Computed values

CaCu3Ni4O12 (Im-3) by r2SCAN+U => Cu–O nearest-neighbor distance 1.85 Å, Ni–O nearest-neighbor distance 1.92 Å, Ca–O nearest-neighbor distance 2.55 Å
Sn₃SrSb₄ (#62) by r2SCAN+rVV10 => Sn–Sb nearest-neighbor distance 2.80 Å, nearest-neighbour Sb–Sb distance 2.93 Å, Sr–Sb nearest-neighbor distance 3.36 Å
MoSrKF₆ (#163) by r2SCAN+U => Mo–F nearest-neighbor distance 2.07 Å, Sr–F nearest-neighbor distance 2.43 Å, K–F nearest-neighbor distance 2.64 Å
ZnY₂Ge₃ (#62) by r²SCAN => nearest-neighbour Ge–Ge distance 2.51 Å, Zn–Ge nearest-neighbor distance 2.53 Å, Y–Ge nearest-neighbor distance 2.96 Å
NpTl₂KF₈ (#119) by r²SCAN => Np–F nearest-neighbor distance 2.20 Å, K–F nearest-neighbor distance 2.74 Å, Tl–F nearest-neighbor distance 2.77 Å
PaSc₂Na₂Se₆ (#12) by r2SCAN+rVV10 => Sc–Se nearest-neighbor distance 2.73 Å, Pa–Se nearest-neighbor distance 2.84 Å, Na–Se nearest-neighbor distance 2.94 Å
Ag₃Zr₄ (#139) by r²SCAN => nearest-neighbour Ag–Ag distance 2.84 Å, Zr–Ag nearest-neighbor distance 2.93 Å
Cu2Mg(PO4)2 (C2) by r2SCAN+U => P–O nearest-neighbor distance 1.52 Å, Cu–O nearest-neighbor distance 1.87 Å, Mg–O nearest-neighbor distance 2.03 Å
Cs3Rb2PuO6 (C2/m) by r2SCAN+U => Pu–O nearest-neighbor distance 2.02 Å, Rb–O nearest-neighbor distance 2.89 Å, Cs–O nearest-neighbor distance 2.91 Å
Bi₂CoY₅ (#62) by r2SCAN+rVV10 => Y–Co nearest-neighbor distance 2.66 Å, Y–Bi nearest-neighbor distance 3.17 Å
Sr₂MgB₂O₆ (#166) by r²SCAN => B–O nearest-neighbor distance 1.38 Å, Mg–O nearest-neighbor distance 2.07 Å, Sr–O nearest-neighbor distance 2.65 Å
AuBiSeS (#160) by r2SCAN+rVV10 => Au–S nearest-neighbor distance 2.26 Å, Au–Se nearest-neighbor distance 2.39 Å, Bi–S nearest-neighbor distance 2.82 Å